With DFT-r2SCAN, we obtain for YNiSb (space group F-43m) (face: (1 0 0)) a surface energy of the lowest termination of (100) of 0.73 J/m².